Simulation summary

Formula & Case & Method & Remark & σ$_p$ (direct multiphonon, 450 K, q = 0) [cm²] & C$_p$ (300 K, direct multiphonon capture, defect charge q = 0 before capture) [cm³/s] & E$_a$ of the hole-capture cross-section σ$_p$(T) around 300 K (initial charge state q = 0) [eV] \\
\hline
zinc-blende indium phosphide & point defect Ir$_{In}$, total spin moment of 1 μB in the +1 charge state and 2 μB in the 0 charge state & HSE06 + one-dimensional multiphonon theory & the spin is unsure; from an extrapolated curve; other routes probably dominate; such values missed their lab check badly, and real capture can be far faster & 5.4e-18 & 4.8e-12 & 0.18 \\